RPBE on r2SCAN+rVV10 geometries predicts that a short-circuited W(110)/Hf0.5Zr0.5O2(001)/W(110) capacitor with a polar Pca2_1 film (8 cation layers thick, ordered cation sublattice, bcc W matched to the film's in-plane cell, single-domain model with abrupt interfaces, polarization taken relative to cubic fluorite, Ti-substituted first electrode plane at the top interface) (remark: not checked against measurements) has an energy difference between the polarities (polarized up minus down) of 0.93 J/m².
PBEsol on r2SCAN+rVV10 geometries gives a capacitor at V = 0 (film: wurtzite Al0.67Sc0.33N (0001), both electrodes: TiN (111) with Ti termination) (8 cation planes thick, ordered alloy with zigzag chains of the rarer cation, rock-salt TiN strained to fit the film, abrupt single-domain model, with 1 N removed and 1 O added for each outermost cation at its top interface) (remark: not checked against measurements; the electrode is strained by up to 5.6%) an energy difference between the polarities (polarized up minus down) of -1.10 J/m².